Calculated properties

At the DFT (PBE) level, CsPbI2Br perovskite in P4/mmm (remark: doubtful: it includes the strain energy of another functional's geometry) shows a total energy with respect to the Pmmm structure of -19.46 meV atom⁻¹.
At the r2SCAN meta-GGA level, RbPbI2Br in P4/mmm (remark: doubtful: it includes the strain energy of another functional's geometry) shows a total energy with respect to the Pmmm structure of -10.71 meV atom⁻¹.
According to DFT (PBEsol), TlPbI2Br in P21/m has a total energy with respect to the Pmmm structure of -35.21 meV atom⁻¹ and an orientationally averaged effective hole mass (harmonic average) of 0.338 m₀.
According to rigid-ion Morse (force field), Mg3ZnO4 in Cmmm has a total energy with respect to the Pmmm structure of -0.06 meV atom⁻¹.